Computed values

Compound	Space group	System	Method	Remark	Result
Ru2Si	Pnma	off-stoichiometric, +0.2 at.% Si	PBEsol + transition-state theory with r2SCAN vibrations	the same calculation in r2SCAN missed its lab check on diffusion in compounds; a lower path may exist	activation energy for net-transport (not tracer) diffusion of Si along the a axis at 300 °C 2.69 eV; log₁₀(Da / cm² s⁻¹) for net Si transport at 100 °C (non-tracer) -41.2; log₁₀(Da / cm² s⁻¹) for net Si transport at 300 °C (non-tracer) -28.5; log₁₀(Da / cm² s⁻¹) for net Si transport at 400 °C (non-tracer) -25.0
clean Ir(111) surface	-	B atom (bonded to 3 H, and to 3 Ir of the surface) of intact adsorbed BH3, θ = 0.98 nm⁻²	r2SCAN+rVV10	at best metastable, as a reacted form is lower	d_min(B–H) 1.33 angstrom; B-H bond length (max) 1.34 angstrom; shortest adsorbate–surface B–Ir distance 2.11 angstrom; d_max(B–Ir) to the surface 2.12 angstrom; Δz above the uppermost heavy atom of the adsorbate-free surface 1.4 angstrom
wurtzite AlN doped with 33.3% Sc on the cation sites	-	(0001) film, -3% biaxial strain, one Al32Sc16N48 SQS	r2SCAN+rVV10	-	mean Born effective charge of aluminum at right angles to the c axis 2.62 e; mean c-axis Born effective charge of Al 2.73 e; mean Born effective charge of scandium at right angles to the c axis 3.04 e; mean c-axis Born effective charge of Sc 3.14 e; mean Born effective charge of nitrogen at right angles to the c axis -2.76 e; mean c-axis Born effective charge of N -2.87 e
single gas-phase pair of neutral B and Ar atoms	-	ΔE = E_pair − ΣE_atom, lowest electronic state identified	scalar-relativistic CCSD(T)	not checked against measurements	V(r = 0.07 Å) 11575.0 eV; V(r = 0.1 Å) 6864.8 eV; V(r = 0.125 Å) 4838.9 eV; V(r = 0.15 Å) 3595.0 eV; V(r = 0.2 Å) 2192.1 eV; V(r = 0.25 Å) 1430.5 eV